DFT results

Q: What does PBE give for a slab cut parallel to the (100) plane of AlAu (about 13 Å thick, with Sn for the outermost Al)?
A: The mean nearest-neighbour (NN) spacing is 2.632 angstrom, the thickness excluding van der Waals radii is 12.52 angstrom and the nearest-neighbor distance between a substituted site and the rest of the film is 2.890 angstrom.